r²SCAN+D3(BJ) predicts that Mg₂CaAs₂ (P3̄m1) has a hole mass (harmonic mean over directions) of 0.287 m_e.